Calculated properties

powellite (MoCaO4), external pressure of 6 GPa by HSE06 → ΔV/V -6.361 %
Ru3NbTa2 (No. 123), external pressure of 10 GPa by r2SCAN → ΔV/V -3.754 %
HgPb3Te4 (No. 123), external pressure of 6 GPa by r2SCAN → ΔV/V -10.44 %
IrPd2 (I4/mmm), at 8 GPa by r2SCAN → ΔV/V -3.045 %